{"formula": "cristobalite-type boron phosphate", "sg": "#82", "case": "(001) in-plane biaxial strain of +2.25%", "xc": "HSE06@PBE", "calculated band-gap energy [eV]": 9.44}
{"formula": "MoWS4", "case": "sheet, +4.5% uniaxial strain in its plane, at right angles to a shortest lattice vector, other dimensions held", "xc": "HSEsol", "calculated band-gap energy [eV]": 1.77}
{"formula": "ordered Mg0.5Zn0.5GeO3", "sg": "#8", "xc": "HSE06@PBE", "calculated band-gap energy [eV]": 2.32}
{"formula": "AlBN2", "sg": "#8", "case": "ε_biax = +1% in the (001) plane, all other strains zero", "xc": "r²SCAN+rVV10", "calculated band-gap energy [eV]": 2.81}
{"formula": "intermetallic TiW6", "sg": "#69", "case": "(001) in-plane biaxial strain of +2.4%", "xc": "AM05", "calculated band-gap energy [eV]": 0.00}
{"formula": "hexagonal indium(III) nitride", "xc": "HSE03", "calculated band-gap energy [eV]": 0.54, "experiment": "band gap = 0.7 eV (approximate)"}
{"formula": "SnZnPAs", "sg": "#24", "case": "uniaxial [001] strain of -1.5%", "xc": "PBE0", "calculated band-gap energy [eV]": 1.83}
{"formula": "ordered W0.625Mo0.375", "sg": "#3", "case": "at a pressure of 4 GPa", "xc": "AM05", "calculated band-gap energy [eV]": 0.00}